First-principles data

Task: estimate the hybrid DFT (HSE06) result for Ni2PbGeO6 [R3].
Answer: calculated least direct gap 1.65 eV and calculated band gap with spin-orbit coupling 1.61 eV

Task: estimate the hybrid DFT (HSE06) result for VLiF4 [P2/c].
Answer: calculated least direct gap 3.61 eV

Task: estimate the hybrid DFT (HSE06) result for Ca2Na2CsF7 [I4/mmm].
Answer: calculated least direct gap 8.94 eV and calculated band gap with spin-orbit coupling 8.75 eV

Q: What does hybrid DFT (HSE06) give for RhCrZnO4 [Imma]?
A: The calculated least direct gap is 3.02 eV.